Simulation summary

With r2SCAN, we obtain for Pr₂Re₃B₆ (space group #15) an elastic stiffness constant C11 of 435 GPa, an elastic stiffness constant C12 of 144 GPa, an elastic stiffness constant C13 of 121 GPa, an elastic stiffness constant C22 of 386 GPa, an elastic stiffness constant C23 of 138 GPa and an elastic stiffness constant C33 of 381 GPa. Calculations on Rb4La3BiSe8 (space group R-3m) with r²SCAN+rVV10 yield an elastic stiffness constant C11 of 70.1 GPa, an elastic stiffness constant C12 of 21.2 GPa, an elastic stiffness constant C13 of 23.6 GPa, an elastic stiffness constant C33 of 55.7 GPa, an elastic stiffness constant C44 of 23.5 GPa and an elastic stiffness constant C14 of -10.0 GPa. Calculations on CeTa₃O₉ (space group #12) with r²SCAN+U yield an elastic stiffness constant C11 of 368 GPa, an elastic stiffness constant C12 of 55.2 GPa, an elastic stiffness constant C13 of 167 GPa, an elastic stiffness constant C22 of 431 GPa, an elastic stiffness constant C23 of 109 GPa and an elastic stiffness constant C33 of 345 GPa. With r2SCAN, we obtain for Co₅Al₆ (space group #71) an elastic stiffness constant C11 of 320 GPa, an elastic stiffness constant C12 of 81.9 GPa, an elastic stiffness constant C13 of 46.1 GPa, an elastic stiffness constant C22 of 308 GPa, an elastic stiffness constant C23 of 86.1 GPa and an elastic stiffness constant C33 of 313 GPa. With r2SCAN, we obtain for Ti₄Ru₃Cu (space group #47) an elastic stiffness constant C11 of 367 GPa, an elastic stiffness constant C12 of 138 GPa, an elastic stiffness constant C13 of 134 GPa, an elastic stiffness constant C22 of 321 GPa, an elastic stiffness constant C23 of 140 GPa and an elastic stiffness constant C33 of 326 GPa. With r2SCAN, we obtain for Sr2YPdO6 (space group P21/c) an elastic stiffness constant C46 of 4.6 GPa. With r2SCAN, we obtain for Zr₁₃Ti₂ (space group #2) an elastic stiffness constant C24 of 6.8 GPa, an elastic stiffness constant C25 of 8.1 GPa, an elastic stiffness constant C26 of 7.4 GPa, an elastic stiffness constant C34 of -3.2 GPa, an elastic stiffness constant C35 of -2.3 GPa and an elastic stiffness constant C36 of 0.5 GPa. With r2SCAN, we obtain for Hf3Zr3GaBi2 (space group P-62m) an elastic stiffness constant C11 of 199 GPa, an elastic stiffness constant C12 of 81.7 GPa, an elastic stiffness constant C13 of 77.3 GPa, an elastic stiffness constant C33 of 149 GPa and an elastic stiffness constant C44 of 66.1 GPa. Calculations on MgGa₂Te₂Se₂ (space group #1) with r²SCAN+rVV10 yield an elastic stiffness constant C44 of 29.8 GPa, an elastic stiffness constant C55 of 29.7 GPa, an elastic stiffness constant C66 of 22.8 GPa, an elastic stiffness constant C14 of -0.7 GPa, an elastic stiffness constant C15 of -0.9 GPa and an elastic stiffness constant C16 of -1.2 GPa. With r2SCAN, we obtain for La3Rh2B2P3 (space group I4/mmm) an elastic stiffness constant C11 of 191 GPa, an elastic stiffness constant C12 of 106 GPa, an elastic stiffness constant C13 of 52.8 GPa, an elastic stiffness constant C33 of 182 GPa, an elastic stiffness constant C44 of 23.9 GPa and an elastic stiffness constant C66 of 114 GPa. With r2SCAN, we obtain for YBi₂ScO₆ (space group #146) an elastic stiffness constant C11 of 140 GPa, an elastic stiffness constant C12 of 76.6 GPa, an elastic stiffness constant C13 of 23.6 GPa, an elastic stiffness constant C33 of 93.8 GPa, an elastic stiffness constant C44 of 30.2 GPa and an elastic stiffness constant C14 of 14.5 GPa. Calculations on C4H6ClLiO6 (space group P-1) with r²SCAN+rVV10 yield an elastic stiffness constant C45 of 3.7 GPa, an elastic stiffness constant C46 of 0.4 GPa and an elastic stiffness constant C56 of 0.3 GPa. With r2SCAN, we obtain for ordered CaHf₀.₅Zr₀.₅As₂ (space group #10) an elastic stiffness constant C44 of 63.8 GPa, an elastic stiffness constant C55 of 63.3 GPa, an elastic stiffness constant C66 of 55.0 GPa, an elastic stiffness constant C15 of -19.4 GPa, an elastic stiffness constant C25 of 19.6 GPa and an elastic stiffness constant C35 of 0.0 GPa. Calculations on CaMn2Si4O12 (space group P1) with r²SCAN+U yield an elastic stiffness constant C45 of -0.2 GPa, an elastic stiffness constant C46 of 3.0 GPa and an elastic stiffness constant C56 of 2.8 GPa. Calculations on MgGaAlO₄ (space group #74) with r2SCAN yield an elastic stiffness constant C44 of 155 GPa, an elastic stiffness constant C55 of 145 GPa and an elastic stiffness constant C66 of 76.4 GPa. With r2SCAN, we obtain for Y5Sc4Pt4 (space group I4/m) an elastic stiffness constant C16 of -2.5 GPa.